First-principles data

* H2O2 on Ir(111) with 2.5 Me-amd nm⁻² preadsorbed, 1.61 nm² cell, Me-amd: N,N'-dimethylacetamidinate: optB88-vdW//rev-vdW-DF2 (remark: the same calculation in rev-vdW-DF2 missed its lab check on clean surfaces; the clean surface's cell may differ in width; it binds differently on the clean surface) weakening of adsorption relative to the clean surface (positive if weaker) -0.29 eV